Calculated properties

According to HSE06+D3(BJ)//r2SCAN+rVV10, the GaN(10-10)-supported Ni_2 cluster (bare support) (most stable cluster geometry obtained, surface reaction not included) (remark: the same calculation in r2SCAN+rVV10 missed its lab check) has a binding energy per atom against isolated adatoms (positive if bound) of 0.46 eV, an energy to detach one atom as an isolated adatom of 0.92 eV and a binding energy per atom against free atoms (positive if bound) of 2.93 eV.
At the HSE06-D3(BJ)//r2SCAN+rVV10 level, the reaction Mo(MeCp)(CO)2(NO) → Mo(MeCp)(CO)(NO)* + CO (Mo(MeCp)(CO)2(NO) = dicarbonyl(methylcyclopentadienyl)(nitrosyl)molybdenum) on Cu2O(100) with bridging OH at an areal density of 5.6/nm², standing in for copper's native oxide (1.43 nm² periodic slab model) (remark: not checked against measurements) shows a reaction energy (from the separated reactants to the adsorbed products) of 0.39 eV, a reaction energy (from the separated reactants to the separated products) of 0.30 eV and a desorption energy of the gaseous product of -0.10 eV.
At the r2SCAN+rVV10 level, an inhibitor layer of aniline (bound by aniline → C6H6N* + ½ H2) on (2×2)-O/Ru(0001) with 1/4 ML of O at hcp sites (1.76 nm² periodic slab model) (remark: this method missed its lab check on layers' densities and losses) shows a saturation coverage (until sites run out or further molecules gain over 0.6 eV less than the first) of 4.0 molecules per nm².
At the LAK + Boltzmann transport with a constant mean free path level, intermetallic Hf5Sn4 in P63/mcm, No. 193 (r2SCAN lattice parameters and atomic positions) (remark: the same calculation in r2SCAN missed its lab check; so anisotropic that a polycrystal's value can lie far from the mean) shows an apparent carrier density from the size of the mean Hall coefficient at 295 K of 2.42 ×10²² cm⁻³ and a Hall mobility at 295 K per nm of mean free path of 1.14 cm²/(V s).
According to HSE06, H at an interstitial site in diamond cubic Si in Fd-3m, No. 227 (charge 0, spin 1/2, about D3d symmetry, nucleus: Si with 4 Si at 2.36 Å, 6.68 Å from the atom with the most spin, mean of 6 alike) (remark: this charge is never the stable one; probably depends on the cell's size; rough, as it's sensitive to the k-mesh; the isotropic part lacks core polarization) has an isotropic ²⁹Si hyperfine coupling a of -6.94 MHz and an axial ²⁹Si hyperfine coupling b (A∥ = a + 2b) of -0.02 MHz.
At the r2SCAN+rVV10 level, the 90° head-to-tail DW on (011) in o-Hf0.5Zr0.5O2 (Pca2_1) (a twin that exchanges b and c, by the operation (-a,c,b), cations ordered in planes that alternate along a) shows a mean bond length of Hf (inside a domain) of 2.144 Å, a mean bond length of Zr (inside a domain) of 2.159 Å, a mean bond length of Zr (at the wall) of 2.184 Å, a mean bond length of Hf (at the wall) of 2.144 Å, a mean bond length of Hf (at the moving wall's transition state) of 2.169 Å and a mean bond length of Zr (at the moving wall's transition state) of 2.191 Å.
At the HSE06 level, interstitial oxygen in amorphous indium gallium zinc oxide (In:Ga:Zn = 2:1:1) (site-averaged, EF at the CBM, relative to ½O2) (remark: a learned potential made the glass; not checked against measurements, and a related check on crystals missed) shows a formation energy (charge 0) of 0.91 eV and a formation energy (charge -2) of -0.82 eV.
Experiment gives WN (δ, WC-type, P-6m2) a formation enthalpy of -24.5 kJ/mol, or -0.127 eV/atom (298 K). According to r2SCAN+rVV10 on rescaled r2SCAN geometries, tungsten nitride (WN) in Pm-3m, No. 221 has an energy of formation of -0.51 eV/atom.
At the r2SCAN level, the O vacancy in Mo(110)/a-Al2O3/Mo(110) with Δn_O = +6.2 nm⁻² (site in the amorphous Al2O3 film with 3 Al bonds, 6.0 Å from the electrode's outermost plane at interface 1, 8.9×10¹³ cm⁻²) (remark: one site in one model) shows a charge state at the electrode's Fermi level of 2 e and a shortest distance across the vacancy, Al-Al of 3.34 Å.
At the r2SCAN level, Mo_Ni at the Σ3 (111)[1-10] STGB in CsCl-type NiAl (substitutional at a Ni site 1.2 Å from the GB plane, one solute per 0.57 nm²) (remark: not checked against measurements) shows a segregation energy from a substitutional site in bulk NiAl (negative if bound) of 0.43 eV.
According to r2SCAN, Al on Si's site in α-quartz SiO2 in P3221 (net spin 1 μB at charge 0 and 0 μB at charge -1) (remark: such values missed their lab check) has an effective phonon energy (charge 0, along the 0/-1 configuration coordinate) of 40 meV, a relaxation energy (charge -1, from the geometry of charge 0) of 0.62 eV, a Huang Rhys factor (charge -1, from the geometry of charge 0) of 8.9, an effective phonon energy (charge -1, along the 0/-1 configuration coordinate) of 46 meV and an emission width at 0 K (electron capture at charge 0) of 0.56 eV.
According to HSE06, Zn-Ti co-doped wurtzite GaN with 12.5% Zn and 12.5% Ti on the cation sites (cell and ions relaxed to zero stress, one Ga36Zn6Ti6N48 SQS cell, single ferroelectric domain) (remark: not checked against measurements) has an elastic constant C11 of 328 GPa, an elastic constant C12 of 136 GPa, an elastic constant C13 of 107 GPa, an elastic constant C33 of 330 GPa and an elastic constant C44 of 87 GPa.
According to TASK on r2SCAN geometries, SiGe:In (F-43m, [In] = 1.5×10²¹ cm⁻³, 6.25% of the Si sublattice) (ordered-alloy model without spin-orbit coupling, periodic arrangement of neutral dopant atoms, undoped bulk r2SCAN cell dimensions) (remark: not checked against measurements) has a shift on doping of the lowest level into which the valence band edge splits of -1.053 eV, a spectral weight of the lowest level into which the valence band edge splits of 10 %, a shift on doping of the second-lowest level into which the valence band edge splits of 0.285 eV and a spectral weight of the second-lowest level into which the valence band edge splits of 87 %.
According to ωB97M-V//ωB97X-D3(BJ), the gas-phase dissociation Ir(acac)(chd)⁺ → Ir(chd) + acac⁺ (rearranged) (acac: acetylacetonato, chd: 1,3-cyclohexadiene) (remark: not checked against measurements) has a dissociation energy at 0 K of 6.71 eV.
At the r2SCAN ΔSCF level, an O atom (of a hydroxyl; neighbours Ga at 1.93 Å (which has 5 O), In at 2.33 Å (4 O); H at 0.975 Å; 0.98 Å from the defect) at interstitial H (charge -1; as a hydroxyl; nearest metals Ga at 2.5 Å, Ga at 2.6 Å, Zn at 2.6 Å, In at 2.8 Å and Ga at 2.8 Å) in amorphous mixed oxide of indium, gallium and zinc in the atomic proportions 1:2:1 (remark: a learned potential made the glass; it may ionize in a larger cell; metals trap two of the electrons, and in HSE06 such forms are almost never as stable as charge +1; without the cell's charged background, about 0.2 eV higher per unit of positive charge) shows a core-level O 1s binding-energy shift (relative to its element's mean in the defect-free film) of -0.06 eV.
According to r2SCAN+rVV10, wurtzite AlN with Be on 8.33% of the cation sites and Ti on 8.33% of the cation sites (stress-free, one quasi-random Al40Be4Ti4N48 cell) has a static permittivity perpendicular to c (at fixed strain) of 8.86 and a static permittivity along c (at fixed strain) of 11.51.
At the r2SCAN+rVV10//rev-vdW-DF2 level, solid Co(tmeda)(hfac)2 (molecular crystal in the P21/c structure, primitive cell of 4 formula units) (remark: the same calculation in rev-vdW-DF2 missed its lab check on differences between like compounds) shows a static sublimation energy (no vibrations) of 152.4 kJ/mol and a sublimation enthalpy at 298 K (estimated as the static energy minus 2RT) of 147.4 kJ/mol.
According to HSE06 (partly with r2SCAN force constants) + T-matrix and Boltzmann transport, Sn on Mg's site in MgO in Fm-3m (charge +2, no free-carrier scattering, 1e20 defects/cm³) (remark: the same calculation in r2SCAN missed its lab check on dopants that give free carriers; the defect's scattering is probably a little low) has a mean phonon-defect scattering rate from the force-constant change alone (2 THz) of 0.13 ns⁻¹, a mean phonon-defect scattering rate from the force-constant change alone (3 THz) of 0.71 ns⁻¹, a mean phonon-defect scattering rate from the force-constant change alone (4 THz) of 1.9 ns⁻¹, a mean phonon-defect scattering rate from the force-constant change alone (6 THz) of 9.4 ns⁻¹, a mean phonon-defect scattering rate from the force-constant change alone (8 THz) of 67 ns⁻¹ and a mean phonon-defect scattering rate from the force-constant change alone (12 THz) of 190 ns⁻¹.
According to HSE06 (partly with r2SCAN force constants) + T-matrix and Boltzmann transport, F on O's site in monoclinic ZrO2 in P21/c (threefold O site, charge +1, no free-carrier scattering, 1e20 defects/cm³, averaged over directions) (remark: the same calculation in r2SCAN missed its lab check on dopants that give free carriers; the defect's scattering is probably a little low; the host's anharmonic force constants fit less well than usual) has a lattice thermal conductivity at 200 K of 17.4 W/(m K), a lattice thermal conductivity at 400 K of 8.01 W/(m K) and a lattice thermal conductivity at 600 K of 5.52 W/(m K).
According to HSE06, oxygen-vacancy–sulfur complex near the interface of an amorphous Al2O3 film on amorphous In3GaZn2O8 (a-Al2O3 side of interface 1, d = 0.4 Å) (remark: one site in one model; a metastable level; this method missed its lab check) has a transition level above valence band of amorphous In3GaZn2O8 (+3/+2) of 0.89 eV, a transition level above valence band of amorphous In3GaZn2O8 (+2/+1) of 2.15 eV and a transition level above valence band of amorphous In3GaZn2O8 (+1/0) of 1.32 eV.
According to r2SCAN-D4//ωB97X-D3(BJ), the gas-phase reaction e + GaHBr2 → GaBr2 + H⁺ + 2e (remark: not checked against measurements) has a thermochemical threshold energy at 0 K of 16.67 eV.
At the HSE06 level, Re substituting for Hf in hafnium oxide (HfO2) in Pca21, No. 29 (using elemental reference phases for the atomic chemical potentials) (remark: a hybrid suits this metal reservoir poorly; not checked against measurements) shows a formation energy with Fermi level in mid gap of 7.77 eV, a most stable charge with Fermi level in mid gap of 1 e, a formation energy with Fermi level at valence band top (charge +3) of 1.41 eV, a formation energy with Fermi level at valence band top (charge +2) of 2.90 eV, a formation energy with Fermi level at valence band top (charge +1) of 4.74 eV and a formation energy with Fermi level at valence band top (charge 0) of 7.80 eV.
According to ωB97M-V/C-PCM//B3LYP-D4, the aqueous oxidation of the Si-Si bond of SiH2-SiH2 in the ring SiH2(SiH2)4 (a cluster model of amorphous silicon) by HO2⁻ (3 more waters included explicitly, 1 mol dm⁻³ etchant, oxidation proceeds stepwise) (remark: this method missed its lab check) has a Gibbs energy barrier at 25 °C (largest rise from the reactants or any minimum reached first) of 43.9 kJ/mol and a log10 of the Eyring rate per bond in s⁻¹ (25 °C, 1 mol/L of etchant) of 5.1.
According to HSE06 on r2SCAN+rVV10 geometries, B-doped wurtzite GaN with B on 16.7% of cation sites ((0001)-oriented film at 0% biaxial strain, single Ga40B8N48 special quasirandom structure, lowest unconstrained polarization-switching path found for 48 formula units) has a computed band gap (at the transition state) of 3.59 eV.
According to HSE06, Ni(i) diffusion in beta-Ga2O3 (path: the lowest for long-range travel along one line, charge +1) (remark: a rival form or path lies close; not checked against measurements) has a migration volume (positive if pressure raises the barrier) of -0.5 Å³.
At the B2GP-PLYP-D3(BJ)//ωB97X-D3(BJ) level, gaseous MnI (name: manganese monoiodide) (remark: the quintet is spin-contaminated, so the true gap may differ much) shows an electronic energy of the quintet relative to the septet of 0.53 eV.
At the r2SCAN+rVV10 level, the reaction Al-O + NH3 → Al-NH2 + H-O of one molecule with one Al-O bond in amorphous Zr2Al2O7 (at one 1.79 Å bond picked for a low product, with the attacked Al bonded to 4 O, and the leaving O to 2 Al and 1 Zr at angles of 112° and 135° to the bond, before the molecule comes) (remark: a learned potential made the glass) shows a Bader charge of the attacked Al of 2.48 e and a Bader charge of the leaving O of -1.62 e.
At the r2SCAN level, a Ga atom (bonded to 4 O; 3.88 Å from the defect) at an O vacancy holding one H (charge +1; as H on metal; the missing O was bonded to 2 Ga and 1 Zn; nearest metals Ga at 1.8 Å, Zn at 2.0 Å, Ga at 2.8 Å, Zn at 3.2 Å and In at 3.3 Å) in amorphous InGaZnO4 (remark: such values missed their lab check; a learned potential made the glass) shows a quadrupole coupling C_Q of ⁷¹Ga of -12.4 MHz and a field-gradient asymmetry η of 0.49.
At the rev-vdW-DF2 level, adsorbed SiHBr3 on the silicon-terminated (210) surface of HfSi (indexed with b < c < a) (remark: this method missed its lab check on binding energies; some starts fell apart, so it may be short-lived) shows a harmonic free energy of adsorption at 10 Pa (200 °C) of -0.79 eV, a harmonic free energy of adsorption at 10 Pa (300 °C) of -0.53 eV and a harmonic free energy of adsorption at 10 Pa (400 °C) of -0.27 eV.
At the PBE0-D3(BJ)//ωB97X-D3(BJ) level, the InF + H⁻ channel of DEA to gaseous InHF (remark: not checked against measurements) shows a thermochemical threshold energy at 0 K of 0.12 eV.
According to PBE0-D3(BJ)/SMD//B3LYP-D4, the aqueous process that converts NH3 + Zn(OH)(OZn(OH)(H2O)2)(H2O)2 to Zn(OH)(NH2)(H2O)2 + Zn(OH)2(H2O)2 (1 molar in pure water, molecules treated as undissociated, explicit solvent omitted) (remark: checked against only a few measurements) has a Gibbs energy of reaction at 25 °C of 28.4 kJ/mol.
At the transition-state theory on rev-vdW-DF2//r2SCAN+rVV10 level, the reaction [C5HF6O2]* + HfCl4 → Cl* + [C5HF6O2]HfCl3* at a full inhibitor layer of hexafluoroacetylacetone (enol) (bound by Hhfac → C5HO2F6* + ½ H2; 2.7 per nm²) on Cu(111) (clean surface) (at a gas pressure of 10 Pa, in a 1.48 nm² simulation cell) (remark: not checked against measurements; a higher saddle may lie on the way; a product has no bond to the surface, and might desorb; from a constrained structure, not a true saddle; the top may be a constrained point on the way into the layer; with estimated vibrations) shows a log10 of the reverse rate constant in s⁻¹ (250 °C) of -4.3.